First-principles data

a-Ga-Zn-O (cation ratio Ga:Zn = 5:1), Ga atom (bonded to 5 O at 1.88 to 2.04 Å), defect-free, quenched sample 7 / DFT (r2SCAN) (remark: such values missed their lab check; a learned potential made the glass; the sign means little, as η is near 1) / ⁷¹Ga quadrupolar coupling constant C_Q: 29.0 MHz / asymmetry parameter of the nuclear quadrupole interaction: 0.96
amorphous Ga-Zn oxide (Ga:Zn = 2:1), Ga atom (bonded to 5 O; 3.66 Å from the defect) at interstitial H (charge -1; as H on metal; nearest metals Ga at 1.6 Å, Ga at 2.0 Å, Ga at 2.5 Å, Ga at 3.1 Å and Zn at 3.4 Å) / DFT (r2SCAN) (remark: such values missed their lab check; a learned potential made the glass; usually not the lowest form at this charge; the sign means little, as η is near 1) / ⁷¹Ga quadrupolar coupling constant C_Q: -17.6 MHz / asymmetry parameter of the nuclear quadrupole interaction: 0.90
non-crystalline Ga2O3, Ga atom (bonded to 6 O; 3.96 Å from the defect) at an O vacancy with one H 3.0 Å away (charge -1; as H on metal; the missing O was bonded to 3 Ga; the metals nearest to the vacant site are Ga at 1.0 Å, Ga at 1.8 Å, Ga at 2.5 Å, Ga at 3.0 Å and Ga at 3.2 Å) / DFT (r2SCAN) (remark: such values missed their lab check; a learned potential made the glass; metals trap two of the electrons; includes a lasting rearrangement of the glass) / ⁷¹Ga quadrupolar coupling constant C_Q: 15.6 MHz / asymmetry parameter of the nuclear quadrupole interaction: 0.79
a-InGaZnO (In:Ga:Zn = 1:4:1), Ga atom (bonded to 4 O; 2.62 Å from the defect) at an O vacancy (charge 0; the missing O was bonded to 1 In, 1 Ga and 1 Zn; nearest metals In at 2.3 Å, Zn at 2.3 Å, Ga at 2.6 Å, Ga at 2.6 Å and Zn at 3.2 Å) / DFT (r2SCAN) (remark: such values missed their lab check; a learned potential made the glass; it may ionize in a larger cell; includes a lasting rearrangement of the glass) / ⁷¹Ga quadrupolar coupling constant C_Q: 25.6 MHz / asymmetry parameter of the nuclear quadrupole interaction: 0.29
a-In-Ga-O (cation ratio In:Ga = 1:1), Ga atom (neighbours O at 1.84, 1.85 and 1.87 Å; H at 1.65 Å; nearest metal Ga at 2.98 Å; 1.65 Å from the defect) at an O vacancy holding two H (charge 0; as two H on metals; the missing O was bonded to 3 Ga; nearest metals Ga at 1.6 Å, Ga at 2.1 Å, Ga at 2.4 Å, In at 3.3 Å and Ga at 3.4 Å) / DFT (r2SCAN) (remark: such values missed their lab check; a learned potential made the glass; includes a lasting rearrangement of the glass) / ⁷¹Ga quadrupolar coupling constant C_Q: -15.1 MHz / asymmetry parameter of the nuclear quadrupole interaction: 0.38
amorphous Ga-Zn oxide (Ga:Zn = 1:1), Ga atom (bonded to 4 O; 3.55 Å from the defect) at interstitial H (charge -1; as H on metal; nearest metals Zn at 1.7 Å, Zn at 1.7 Å, Ga at 3.1 Å, Ga at 3.2 Å and Ga at 3.4 Å) / DFT (r2SCAN) (remark: such values missed their lab check; a learned potential made the glass; usually not the lowest form at this charge; the sign means little, as η is near 1) / ⁷¹Ga quadrupolar coupling constant C_Q: -14.1 MHz / asymmetry parameter of the nuclear quadrupole interaction: 0.90